Calculated properties

Crystal & Case & Theory & Remark & Result \\
\hline
parallel bilayer of boron phosphide on WS2 in AbA Bc stacking & atomic planes listed from the bottom, A/B/C for anions, layers strained to share one in-plane unit cell & r²SCAN+rVV10 & not checked against measurements & K-point valence band edge referenced to the upper vacuum level -5.318 eV; layer-projected weight of the valence band maximum (VBM) on layer 1 from the bottom 2 %; layer-projected weight of the valence band maximum (VBM) on layer 2 from the bottom 98 %; CBM energy at the K point referenced to the top-surface vacuum level -4.290 eV; layer 1 contribution to the CBM (layers counted from the bottom) 6 %; layer 2 contribution to the CBM (layers counted from the bottom) 94 % \\
melt-quenched amorphous InGaZnO$_4$ (quench rate 270 K/ps) & O atom (bonded to 1 Ga and 2 Zn; 3.45 Å from the defect) at an O vacancy holding one H (charge +1; as H on metal; the missing O was bonded to 1 Ga and 3 Zn; nearest metals Ga at 1.8 Å, Zn at 2.1 Å, Zn at 2.3 Å, Zn at 2.8 Å and Zn at 2.9 Å) & r2SCAN meta-GGA & such values missed their lab check; a learned potential made the glass & NQCC C_Q for ¹⁷O 3.89 MHz; quadrupolar asymmetry parameter η$_Q$ 0.59 \\